First-principles data

Calculations on CuIrNbMg [F-43m] with r2SCAN meta-GGA yield an interband contribution to ε2 at 0.5 eV of 31, an interband contribution to ε2 at 0.75 eV of 30, an interband contribution to ε2 at 1 eV of 40, an interband contribution to ε2 at 1.25 eV of 28, an interband contribution to ε2 at 1.5 eV of 20 and an interband contribution to ε2 at 2 eV of 30.

With r2SCAN meta-GGA, we obtain for Ga4Pt3RhY2 [P-4m2] an interband contribution to ε2 at 3 eV of 8.6 and an interband contribution to ε2 at 5 eV of 6.5.